crystal, space group, theory, incompressibility [GPa]
MgHg₃SeTe₂S, Pm, PET-OMat-S (machine-learned potential), 37
PbSi₃Ge₈, P1, DFT-PBEsol, 66
Pb2CdS3, Immm, MACE-MPA-0 (machine-learned potential), 52
TiPtPd2, Cmcm, DFT-PBEsol, 225
BaScS₂F, P4/mmm, DFT-PBEsol, 77
Mg₂PtAg, P4/mmm, DFT-PBEsol, 92
CoAgNi₄Ga₂, I4/mmm, SevenNet-0 (machine-learned potential), 177
NaNbS₃, R3̄, DFT-HSE06, 37
Zr3AlC, Pm-3m, PET-MAD-S 1.6 (machine-learned potential), 129
GeSiO₄, Cmmm, DFT-r2SCAN, 283
Hf₃PtS₇Te, R3m, DFT-PBEsol, 45
Sc₂PbZrO₆, R3, SevenNet-0 (machine-learned potential), 135